Simulation summary

r²SCAN run on Pd7SnP2Te2 (I4/mmm), S substituting for P, 25% S finished: density of states within about 0.4 eV of the Fermi level = 0.412 states/eV per atom
HSE run on Cs2PbSn2Te4 (C2/m) finished: lattice constant a = 19.00 Å, lattice constant b = 4.491 Å, lattice constant c = 9.694 Å
MACE-MPA-0 (machine-learned potential) run on Ti3MoCo2 (No. 123) finished: elastic constant C44 = 42.28 GPa, Poisson's ratio (Hill average) = 0.368, longitudinal speed of sound in a polycrystal = 5.700 km/s, transverse speed of sound in a polycrystal = 2.601 km/s, elastic Debye temperature = 361.4 K
GGA-PBEsol run on Ti6VSb2 (No. 189), Pb_Sb, on 1 of 6 sublattice sites finished: substitution energy = 1.31 eV
r2SCAN+SOC run on Ta8Rh(1 1 0) surface (No. 139), 13.6 Å thick film finished: density of states within about 0.2 eV of the Fermi level = 0.921 states/eV per atom
GGA-PBEsol run on Nb4FeP (No. 124), Mo_Nb, on 1 of 16 sublattice sites finished: density of states within about 0.4 eV of the Fermi level = 0.969 states/eV per atom
DFT-LDA run on ScHf2B6 (No. 162) finished: density of states within about 0.4 eV of the Fermi level = 0.172 states/eV per atom
HSE06+D3 run on CdAt2 (No. 166), two-dimensional structure, 2 monolayers finished: calculated band gap = 2.54 eV
r²SCAN run on ScPt3Al2 (No. 194) finished: calculated band gap = 0.00 eV
GGA-PBEsol run on β-Si3N4, In_Si, on 1 of 12 sublattice sites (remark: doubtful: the moment doesn't fit the electron count, so bands are partly filled on this k-mesh) finished: net spin moment of the cell = 0.665 μB, largest spin moment on one atom = 0.128 μB
SCAN run on Li4SrAs2(11-20) surface (No. 166), 8.7 Å thick film finished: calculated band gap = 1.45 eV
optPBE-vdW run on La2Rh (No. 166) finished: density of states within about 0.2 eV of the Fermi level = 1.117 states/eV per atom, mean Fermi velocity = 3.272 10⁵ m/s
GGA-PBEsol run on MgZr6N (No. 2), neutral Zr_i, 24-atom supercell, elemental reference states finished: defect formation energy = 2.10 eV
HSE run on K2CdGeS4 (No. 121) finished: density = 3.226 g/cm³, mean distance to the nearest neighbour = 2.533 Å, lattice constant a = 7.801 Å, lattice constant c = 6.621 Å, mean distance from S to its 2 nearest neighbours = 2.410 Å
GGA-PBEsol run on Cd3Zn2S5 (C2), (100) surface, 8.9 Å film finished: surface energy = 0.87 J/m2
DFT-LDA run on Mg2Pt3Al(0 1 0) surface (No. 65), 18.5 Å thick film finished: density of states within about 0.2 eV of the Fermi level = 0.322 states/eV per atom
HSE run on Sc4Pt2AgZn(11-20) surface (No. 166), 11.6 Å thick film finished: work function = 3.77 eV
HSE run on Cu3Au-type Pt3Sn, Au_Pt, 8.33% Au substitution finished: density of states within about 0.4 eV of the Fermi level = 0.195 states/eV per atom
GGA-PBEsol run on Fe4B3(0 0 1) surface (No. 15), 7.4 Å thick film finished: mean distance to the nearest neighbour = 1.919 Å, distance between the film's outermost nuclei = 6.386 Å, shortest distance between two atoms = 1.798 Å
r2SCAN+D3(BJ) run on TiHf2TaSe8 (No. 10), Sb_Se (site 2 of 4), on 1 of 16 sublattice sites finished: density of states within about 0.4 eV of the Fermi level = 0.311 states/eV per atom
DFT-LDA run on InGa7N8 (No. 6), O_N (site 7 of 8), on 1 of 16 sublattice sites (remark: doubtful: it includes the strain energy of another functional's geometry) finished: substitution energy = -1.08 eV
mBEEF run on B11 TiAg, Co_Ag, on 1 of 16 sublattice sites finished: density of states within about 0.4 eV of the Fermi level = 0.550 states/eV per atom
HSEsol run on NiB (I41/amd), (110) surface, 4.1 Å film finished: density of states within about 0.2 eV of the Fermi level = 0.216 states/eV per atom
GGA-PBEsol run on Ga4Al3P2As5 (No. 8), neutral V_As (site 5 of 5), supercell size: 42 atoms finished: net spin moment of the cell = 1 μB, largest spin moment on one atom = 0.128 μB